Computed values

F$_6$RaSn in R-3, rhombohedral
functional: r2SCAN
mean atomic volume: 15.4 Å^3/atom

Co$_4$HfMn in F-43m, cubic
functional: r2SCAN
mean atomic volume: 12.8 Å^3/atom